Calculated properties

r2SCAN+rVV10 predicts that TlZnSnCl₅ (C2/c) has a mean Bader basin volume (Tl) of 32.9 Å³, a mean Bader basin volume (Zn) of 12.7 Å³, a mean Bader basin volume (Sn) of 22.5 Å³ and a mean Bader basin volume (Cl) of 33.1 Å³.
DFT-r2SCAN predicts that barium acetylide (C2/c) has a mean Bader basin volume (Ba) of 27.6 Å³ and a mean Bader basin volume (C) of 21.2 Å³.
DFT-r2SCAN predicts that Ba₄TiIr₃O₁₂ (R-3m) has a mean Bader basin volume (Ba) of 21.5 Å³, a mean Bader basin volume (Ti) of 7.0 Å³, a mean Bader basin volume (Ir) of 11.6 Å³ and a mean Bader basin volume (O) of 11.9 Å³.
DFT-r2SCAN gives Y₈CuZn₂ (C2/m) a mean Bader basin volume (Y) of 22.9 Å³, a mean Bader basin volume (Cu) of 37.8 Å³ and a mean Bader basin volume (Zn) of 37.6 Å³.
DFT-r2SCAN predicts that V₆Mo₃Ru (P2₁/m) has a mean Bader basin volume (V) of 11.0 Å³, a mean Bader basin volume (Mo) of 17.9 Å³ and a mean Bader basin volume (Ru) of 19.1 Å³.
DFT-r2SCAN gives LiNb₂O₄ (Pnnm) a mean Bader basin volume (Li) of 3.1 Å³, a mean Bader basin volume (Nb) of 10.9 Å³ and a mean Bader basin volume (O) of 13.3 Å³.
r2SCAN+rVV10 predicts that RbNaMg₂P₂ (P4mm) has a mean Bader basin volume (Rb) of 29.9 Å³, a mean Bader basin volume (Na) of 12.1 Å³, a mean Bader basin volume (Mg) of 6.4 Å³ and a mean Bader basin volume (P) of 46.7 Å³.
r2SCAN+U gives Ba3CaU2O9 (P-3m1) a mean Bader basin volume (Ba) of 25.0 Å³, a mean Bader basin volume (Ca) of 10.9 Å³, a mean Bader basin volume (U) of 14.8 Å³ and a mean Bader basin volume (O) of 15.2 Å³.
DFT-r2SCAN gives Cu₄SiP₁₀ (R3m) a mean Bader basin volume (Cu) of 13.8 Å³, a mean Bader basin volume (Si) of 15.4 Å³ and a mean Bader basin volume (P) of 17.9 Å³.
r2SCAN+U gives PbFe₃(PO₄)(SO₄)(OH)₆ (R3m) a mean Bader basin volume (Pb) of 19.9 Å³, a mean Bader basin volume (Fe) of 7.5 Å³, a mean Bader basin volume (H) of 1.7 Å³, a mean Bader basin volume (P) of 2.8 Å³, a mean Bader basin volume (S) of 3.5 Å³ and a mean Bader basin volume (O) of 14.3 Å³.
DFT-r2SCAN predicts that Cu₁₂Ga₃Ge (P4/mmm) has a mean Bader basin volume (Cu) of 11.8 Å³, a mean Bader basin volume (Ga) of 12.8 Å³ and a mean Bader basin volume (Ge) of 14.7 Å³.
r2SCAN+rVV10 gives BaAgZnSb₂ (I-4m2) a mean Bader basin volume (Ba) of 28.3 Å³, a mean Bader basin volume (Ag) of 22.3 Å³, a mean Bader basin volume (Zn) of 17.6 Å³ and a mean Bader basin volume (Sb) of 33.5 Å³.